Task: estimate the ωB97M-V with measured sublimation enthalpies result for the reaction W(C6H6)2(g) + 15/2 O2(g) → W(s) + C6H6(g) + 6 CO2(g) + 3 H2O(g) (remark: this method missed its lab check).
Answer: reaction enthalpy at 298 K -34.95 eV

Q: What does CCSD(T) with measured sublimation enthalpies give for the reaction Ni(tmeda)Cl2(g) → Ni(s) + tmeda(g) + Cl2(g) (tmeda: tetramethylethylenediamine)?
A: The reaction enthalpy at 298 K is 3.45 eV.